Computed values

Formula, Symmetry, Method, Remark, Result
CrCoPt₆, Fm3̄m, r²SCAN, the magnetic order is undecided, net magnetic moment 0.8 μB/atom
Ba6La3Cu6Ta3O25, Cmmm, r²SCAN+U, -, largest atomic moment 0.61 μB; magnetisation 0.00 T; size of the spin polarisation at Fermi level 0.00 %
La3NiAlS7, P63, r²SCAN, -, largest atomic moment 1.39 μB; magnetisation 0.00 T; lead of parallel spins over the best other order -31 meV per magnetic atom
Sr₃Nb₂O₈, R3̄m, HSE06, -, computed band gap 5.8 eV
Li₃Ba₃Lu₂BiO₉, C222₁, r²SCAN, -, shear modulus 46 GPa; Young's modulus 119 GPa
Hf3MnBe5, P-62m, r²SCAN, -, largest atomic moment 3.37 μB; magnetisation 0.00 T; size of the spin polarisation at Fermi level 0.00 %; lead of parallel spins over the best other order -42 meV per magnetic atom
K₂MoO₄, Fd3̄m, r²SCAN+U+rVV10, -, bulk modulus 49 GPa
PbSnNb₂S₄, P3̄m1, r²SCAN+rVV10, -, volume 21 Å³/atom
Na₂Li₂Sr₂CaSi₂N₆ (201̄) surface, Cm, r²SCAN, may be polar, surface energy 0.7 J/m2
Sr₅Au₂O₇, C2/m, r²SCAN, -, volume 16 Å³/atom
Cs₂LuMg₂ScSe₆, P2₁/c, HSE06, -, computed least direct gap 3.06 eV; computed band gap with spin-orbit coupling 2.92 eV
LiGeB₆, Cmce, r²SCAN, -, computed least direct gap 2.65 eV
In₂Ga₄SeS₅, Cc, r²SCAN+rVV10, -, volume 24 Å³/atom
ScZr₂HgB₅, P3̄m1, r²SCAN, -, density 7.33 g/cm³; energy above competing phases 24 meV/atom; cohesive energy 6.10 eV/atom; states at Fermi level 0.31 per eV per atom
La₂Ru₅Ga₂ (0001) surface, R3̄m, r²SCAN, -, adsorption energy of whole N2 in r2SCAN -2.02 eV
Li₂NbO₃, Immm, r²SCAN, -, bulk modulus 149 GPa